Crystal & Symmetry & Method & Modulus of rigidity (G) [GPa] & Young's modulus E [GPa] \\
\hline
Ni2PtTe2 & P2_1/m, No. 11 & DFT (r2SCAN) & 32 & 83 \\
WIr2 & Pnma, No. 62 & DFT (r2SCAN) & 209 & 527 \\
ZnBeSe2 & P3m1, No. 156 & DFT (r2SCAN) & 39 & 98 \\
La4IrCu2Si3HI & P3m1, No. 156 & DFT (r2SCAN) & 37 & 96 \\